DFT results

crystal, symmetry, theory, result
GaB3N4, P-43m, PET-OMAD-S (machine-learned potential), G_Hill 228.0 GPa; VRH Young's modulus 548.3 GPa; maximum zone-centre vibrational frequency of the computational cell 1030 1/cm; enthalpy of mixing ΔH_mix from the F-43m end members BN and GaN 326.3 meV/atom; Voigt-Reuss-Hill Poisson ratio ν_VRH 0.202; empirical Vickers hardness estimate 34.43 GPa
AuAgPb4, P4/mmm, PET-OMAD-S (machine-learned potential), G_Hill 10.38 GPa; VRH Young's modulus 29.04 GPa; Voigt-Reuss-Hill Poisson ratio ν_VRH 0.400; polycrystalline longitudinal elastic wave velocity vl 2.335 km/s; transverse wave speed cT in a polycrystalline solid 0.954 km/s; θD from the mean sound velocity 106.5 K